Q: What does HSE06 hybrid DFT give for CsRhSeS in R3m?
A: The energy of mixing from CsRhSe2 and CsRhS2 in the R-3m structure is 5.603 meV/atom.